Simulation summary

compound	symmetry	case	functional	result
BaPd₄BiP₂	P4/mmm, no. 123	neutral V_P, supercell of 32 atoms	r2SCAN+SOC	density of states N(E) averaged over approximately EF ± 0.4 eV 0.592 states/eV per atom
Y₄Ni₂Ru₂Ga	Cm, no. 8	-	r2SCAN+rVV10	density of states N(E) averaged over approximately EF ± 0.4 eV 0.691 states/eV per atom
TlIn₄I₅	Immm, no. 71	neutral Cuᵢ, supercell of 30 atoms	HSE06	calculated width of the largest electronic gap close to EF 1.863 eV; calculated energy gap between occupied and unoccupied states 0.000 eV
Zn₄SnGeSi₂As₈	P1, no. 1	-	PET-OMat-S (machine-learned potential)	Voigt–Reuss–Hill shear modulus 31.91 GPa; VRH Young's modulus 80.67 GPa; Γ-point frequency of the computational cell's topmost phonon branch 376.7 1/cm; alloy formation enthalpy from the P1 parent compounds Zn₂GeSiAs₄ and Zn₂SnSiAs₄ 9.406 meV/atom; Poisson's ratio (Hill) 0.264; longitudinal sound speed in the polycrystalline material 4.536 km s⁻¹